DFT results

crystal  space group  case  functional  remark  Voronoi spin population of the atom [electrons]
ordered Hf$_{0.5}$Zr$_{0.5}$O$_{2}$  #7  $\mathrm{H_{i}}$–$\mathrm{La_{Zr}}$, polar orthorhombic phase, Hf and Zr in alternate (001) planes, charge -1, spin 1/2, about C1 symmetry, nucleus: Hf with 7 O at 2.04 to 2.25 Å, 3.46 Å from the atom with the most spin  PBEsol on HSE06 geometries  this charge is never the stable one  0.012
corundum (Al$_{2}$O$_{3}$)  -  $\mathrm{Ni_{i}}$, charge +3, spin 1/2, about Ci symmetry, nucleus: Ni with 6 O at 1.85 to 1.98 Å and 2 Al at 2.27 to 2.28 Å, part of the defect and with the most spin  PBEsol on HSE06 geometries  -  0.674
monoclinic HfO$_{2}$  #14  $\mathrm{W_{Hf}}$–$\mathrm{Sc_{Hf}}$, charge -1, spin 1, about C1 symmetry, nucleus: W with 7 O at 1.99 to 2.21 Å, part of the defect and with the most spin  r²SCAN on HSE06 geometries  -  1.466
cassiterite (SnO$_{2}$)  -  $\mathrm{N_{O}}$–$\mathrm{N_{O}}$, charge +2, spin 1, about C1 symmetry, nucleus: Sn with 6 O at 2.04 to 2.07 Å, 4.58 Å from the atom with the most spin  PBEsol on HSE06 geometries  -  0.000